First-principles data

Compound & Space group & System & Method & Remark & Activation energy for net-transport (non-tracer) diffusion of whole formula units along the c axis at 300 °C [eV] & Common logarithm of the c-axis net-transport diffusivity (not the tracer value) of whole formula units in cm²/s at 100 °C & Common logarithm of the c-axis net-transport diffusivity (not the tracer value) of whole formula units in cm²/s at 300 °C & Common logarithm of the c-axis net-transport diffusivity (not the tracer value) of whole formula units in cm²/s at 400 °C & pre-exponential factor of the net-transport (non-tracer) diffusion coefficient of whole formula units along the c axis [cm²/s] & ΔV* of the net-transport diffusivity of whole formula units (not tracer), along c [atomic volumes] \\
\hline
tetragonal WSi$_2$ & I4/mmm, no. 139 & 0.2 at.% excess Si & r²SCAN + transition-state theory with r²SCAN vibrations & this method missed its lab check on diffusion in compounds; a lower path may exist; may not be converged with the cell's size & 7.64 & -103.9 & -68.1 & -58.1 & 0.1 & 0.31 \\